Simulation summary

Ti6CuGa2 in P-62m was studied in r²SCAN, where its density of states within about 0.4 eV of the Fermi energy equals 1.049 states/eV per atom, its modulus of rigidity (Hill average) equals 71.39 GPa, its Young's modulus (Voigt–Reuss–Hill average) equals 181.5 GPa, its elastic constant C$_{11}$ equals 226.6 GPa, its elastic constant C$_{12}$ equals 92.39 GPa and its elastic constant C$_{13}$ equals 90.26 GPa.

Within r²SCAN, the SrCa$_5$O$_6$ (010) surface in C2/m, No. 12 (5.1 Å film) is found to have a specific surface energy of 1.92 J/m^2.

Within DD-RSH-CAM, LaYGa2O6 in R32 is found to have a theoretical band gap of 6.98 eV.

Within GGA-PBEsol, Cs$_2$Tl$_3$I$_5$ in C2/m, No. 12 (remark: doubtful) is found to have a harmonic mean of the directional hole effective masses of 0.758 m0.

Within vdW-DF2, CaCu$_3$Se$_3$ in R-3, No. 148 is found to have a density of states within about 0.4 eV of the Fermi energy of 0.617 states/eV per atom.

MnRuIrGe in F-43m, No. 216 was studied in PBEsol+SOC, where its density of states within about 0.2 eV of the Fermi energy equals 0.601 states/eV per atom, its maximum spin magnetic moment on a single atom equals 3.328 μ_B and its largest orbital moment magnitude on any atom equals 0.061 μ_B.

Within PET-OMat-S (machine-learned potential), a neutral magnesium vacancy (V$_{\mathrm{Mg}}$) (site 2 of 3) in Mg$_5$Au$_4$Ge in P4/mmm, No. 123 (40-atom cell, from the pure elements) is found to have a formation energy E$_f$ of 1.69 eV.

The (100) surface of Ba2SnBi2 in Cmc21 (4.7 Å film) was studied in HSE, where its nearest-neighbor distance averaged over all atoms equals 3.201 angstrom, its slab thickness between the outermost nuclei equals 4.451 angstrom and its minimum distance between any two atoms equals 3.045 angstrom.

Within HSE, substitutional arsenic on the oxygen site (As$_{\mathrm{O}}$) in Cs$_3$TeO$_4$F in P-43m, No. 215 (1 in 16) is found to have a theoretical widest band gap in the vicinity of the Fermi level of 1.203 eV, a theoretical gap between the highest occupied and lowest unoccupied levels of 0.764 eV, a net spin magnetic moment per cell of 1 μ_B and a maximum spin magnetic moment on a single atom of 0.391 μ_B.

Within GGA-PBEsol, the orthorhombic CrB (100) surface (4.3 Å film) is found to have a nearest-neighbor distance averaged over all atoms of 1.918 angstrom, a slab thickness between the outermost nuclei of 2.821 angstrom and a minimum distance between any two atoms of 1.731 angstrom.

Within HSE06+D3, an ultrathin sheet of HgGaTeI in P3m1, No. 156 (2 layers) (remark: doubtful) is found to have a CBM depth below vacuum of 3.63 eV.

Within HSE12s, MgGeAs$_2$ in I-42d, No. 122 is found to have a theoretical widest band gap in the vicinity of the Fermi level of 1.583 eV and a theoretical gap between the highest occupied and lowest unoccupied levels of 1.583 eV.

Within DFT-LDA, an ultrathin sheet of SrGe$_2$As$_2$ in R-3m, No. 166 (1 layer) is found to have an IP of 4.61 eV.

Within GGA-PBEsol, the (010) surface of Li2S in Pnma (5.6 Å film) is found to have an IP of 5.22 eV.

Within SOGGA, the TiVAs (100) surface in P4/nmm, No. 129 (8.9 Å film) is found to have a workfunction of 3.97 eV.

Within r²SCAN, a neutral Sb interstitial in In4Al2P5Sb in P1 (48-atom cell, from the pure elements) (remark: doubtful) is found to have a formation energy E$_f$ of 4.23 eV.